Q: What does r²SCAN+rVV10 give for CsMnS2 (C2/c)?
A: The volume per atom is 30 Å^3/atom.

Task: estimate the r²SCAN result for the La-Sc-Ag compound La6ScAg5 (No. 65).
Answer: silver 4d occupation number per atom 9.7 and Ag 4d-band center vs. EF (occupied states) -5.01 eV